Simulation summary

Task: estimate the PBEsol result for Co5 Ni6 Pt1 (Pm).
Answer: formation energy from the elements 0.0 eV per atom

Q: What does PBEsol give for Co5 Mn3 Ni2 (P4/mmm) (remark: not the ground state; doubtful)?
A: The formation energy from the elements is 0.0 eV per atom.

Q: What does HSE06 give for ordered Cd<sub>0.125</sub>Hg<sub>0.375</sub>Mg<sub>0.5</sub>S<sub>0.25</sub>Se<sub>0.75</sub> (Cm)?
A: The formation energy from the elements is -0.9 eV per atom.

Task: estimate the PBEsol result for Ir2 Mg2 Si1 (P4/mbm).
Answer: formation energy from the elements -0.5 eV per atom

Q: What does vdW-DF3-opt2 give for C1 Sc3 Zn1 (Cmcm)?
A: The formation energy from the elements is -0.5 eV per atom.

Task: estimate the SCAN+rVV10 result for At1 Br2 Cl1 (Cmc2<sub>1</sub>).
Answer: formation energy from the elements -0.5 eV per atom

Q: What does PBEsol give for Cd3Zn2S5 (Cm)?
A: The formation energy from the elements is -0.7 eV per atom.

Task: estimate the r2SCAN result for ordered Pb<sub>4</sub>MgTe<sub>0.5</sub>S<sub>2.5</sub>Se<sub>2</sub> (Amm2).
Answer: formation energy from the elements -0.8 eV per atom

Q: What does PBEsol give for Cu2CdSiS4 (Pmn21)?
A: The formation energy from the elements is -0.6 eV per atom.

Task: estimate the HSE06+D3(BJ) result for TaSn2S6 (C2/m) (remark: doubtful: it includes the strain energy of another functional's geometry).
Answer: formation energy from the elements -0.8 eV per atom

Q: What does r2SCAN give for Ca2LaNi (P4mm)?
A: The formation energy from the elements is -0.1 eV per atom.

Q: What does r2SCAN+rVV10 give for Sc2Ni6Si (C2/m)?
A: The formation energy from the elements is -0.5 eV per atom.

Task: estimate the r2SCAN+rVV10 result for La4RuZn2 (C2/m).
Answer: formation energy from the elements -0.3 eV per atom

Q: What does PBEsol give for Cs2 Pd1 Sb2 (Cmcm)?
A: The formation energy from the elements is -0.5 eV per atom.

Q: What does HSE06 give for Cu1 Hf1 Sc1 (P4/nmm) (remark: doubtful: it includes the strain energy of another functional's geometry)?
A: The formation energy from the elements is -0.1 eV per atom.

Q: What does PBEsol give for Ni1 O1 S2 Sr1 (Cmcm)?
A: The formation energy from the elements is -1.2 eV per atom.

Q: What does HSE06 give for Al1 Ga4 Zn3 (R-3m)?
A: The formation energy from the elements is 0.1 eV per atom.

Q: What does r2SCAN-L give for HfZr2Se3Te3 (Cm) (remark: doubtful: it includes the strain energy of another functional's geometry)?
A: The formation energy from the elements is -1.2 eV per atom.

Task: estimate the LDA result for Al1 Ir1 Ru1 Ti1 (F-43m) (remark: doubtful: it includes the strain energy of another functional's geometry).
Answer: formation energy from the elements -0.9 eV per atom

Q: What does r2SCAN give for Sc4SbTe3 (I4/mmm)?
A: The formation energy from the elements is -1.3 eV per atom.

Q: What does PBEsol+D3 give for Ga1 P1 Sr1 (Pnma) (remark: doubtful: it includes the strain energy of another functional's geometry)?
A: The formation energy from the elements is -0.9 eV per atom.

Q: What does LDA give for Bi1 Se4 Te1 (P2/m)?
A: The formation energy from the elements is 0.0 eV per atom.

Task: estimate the r2SCAN result for La2MoO6 (I41/acd).
Answer: formation energy from the elements -3.2 eV per atom

Q: What does PBEsol give for Ge1 La2 Pd2 (P4/mbm)?
A: The formation energy from the elements is -0.8 eV per atom.